First-principles data

TaMoN<sub>2</sub> (10-10) surface (P-3m1, trigonal), film 7.5 angstroms in thickness; vdW-DF; calculated energy band gap: 0.0 eV